DFT results

compound  system  functional  shortest nonbonded distance from adsorbate N to surface H [Å]  largest change in N-N bond length on adsorption [Å]
N$_{2}$/β-Si$_{3}$N$_{4}$(0001) with 6.0 F nm⁻² and 6.0 NH nm⁻²  coverage 0.67 per nm², intact  r2SCAN+rVV10  2.63  0.000